We ran r²SCAN on Sc4Zn3Ge (R-3m) and found that its Ge 4p orbital occupancy per atom is 3.5 and its centre of gravity of the occupied Ge 4p states with respect to the Fermi energy is -2.90 eV.
We ran r2SCAN + SOC on RbKCeF6 (P-31c, No. 163) and found that its spin-splitting energy ΔE (VB) is 0.00 meV, its α (VB spin splitting) is 0.00 eV Å, its spin splitting Δ_CB is 0.00 meV and its coefficient α of the linear-in-k spin splitting in the conduction band is 0.00 eV Å.
We ran r²SCAN on HfGe (Fm-3m) and found that its atomic volume is 19.9 A^3/atom.
We ran r²SCAN on YZr2Co9 (R-3m, No. 166) and found that its maximum ρλ over the transport axes is 17.2 ×10⁻¹⁶ Ω m² and its current spin polarization is 57 %.